Simulation summary

bare Ir(111), surface Ir atom (bonded to 9 Ir, and to Cl and W of the adsorbate; 0.1 Å above the adsorbate-free surface's top heavy atom; one of 2 alike) beside intact adsorbed WCl5, coverage 0.98 per nm²
functional: RPBE ΔSCF on r2SCAN+rVV10 geometries
remark: its lab check passed, but had no case like this
core-level Ir 4f7/2 binding energy (from the Fermi level, calibrated to one measured line): 60.62 eV
core-level Ir 4f7/2 binding-energy shift (relative to the substrate's own line): -0.19 eV